DFT results

Crystal  Space group  Method  Remark  Result
AgNa₂O₂Rb  Pnnm  LDA+U  -  volume 17.7 Å³/atom
I₅In₄Li  R3̄m  r2SCAN  -  density 4.650 g/cm³; mean distance to the nearest neighbour 3.372 Å; lattice constant a 4.710 Å; lattice constant c 61.39 Å; mean distance from the In site to its 6 nearest neighbours 3.471 Å
NbSi  Pnma  PBEsol  -  bulk modulus 199 GPa
Cr3Si-type Mo₃Pt  -  PBEsol  -  longitudinal speed of sound in a polycrystal 5.627 km/s; transverse speed of sound in a polycrystal 2.669 km/s; elastic Debye temperature 360.6 K
BiScSeTe₂  R3̄m  rVV10  without LO-TO splitting  highest zone-center phonon 224 cm-1
Cd₃MgS₃Se  P3m1  PET-MAD-S 1.6 (machine-learned potential)  -  volume 25.5 Å³/atom
AgAlO₄Zn₂  I4̄2m  PBEsol  doubtful: the gap is so narrow that the bands may be inverted  electron effective mass 0.21 m_e
BaN₄SrTi₂  I4̄  optB88-vdW  -  formation energy -1.52 eV/atom